DFT results

PBEsol on HSE06 geometries predicts that Pt substituting for Ti (Pt_Ti) in rutile TiO2 (charge -1, spin 1/2, about D2h symmetry, nucleus: Ti with 6 O at 1.88 to 1.99 Å, 3.58 Å from the atom with the most spin, mean of 4 alike) (remark: hardly checked against measurements for such a metal; much of the isotropic part may be the PAW potential's error; the orbital term is left out, and may be large) has an isotropic HFCC of titanium-47 of 4.52 MHz.